Simulation summary

SiC (P63mc), W on Si's site at the C core of the basal 30° Shockley partial, 4H polytype, Burgers vector 1/3⟨1-100⟩, line along ⟨11-20⟩, glide plane (0001), core structure: glide set, with its core atoms paired along the line, one defect per 12.3 Å of line
functional: dielectric-dependent r²SCAN hybrid on r²SCAN geometries
remark: the same calculation in r2SCAN missed its lab check in Si
binding energy to the dislocation (positive if they attract, Fermi level at mid-gap, charge 0 at the core and +1 in the bulk): 1.61 eV

one adsorbed Au atom on the bare (110) surface of InAs
functional: transition-state theory on r²SCAN+rVV10
remark: this method missed its lab check on barriers; the adatom is metastable, as it's lower once it enters or rearranges the surface; a lower route may have been missed; the saddle lies beneath the surface; the program warned about an electronic state; the prefactor is assumed, and may be tenfold off
rate per path of hopping in the second easiest direction (25 °C): 0.0022 s⁻¹
rate per path of hopping in the second easiest direction (100 °C): 2.0 s⁻¹
rate per path of hopping in the second easiest direction (250 °C): 4800 s⁻¹
rate per path of hopping in the second easiest direction (400 °C): 350000 s⁻¹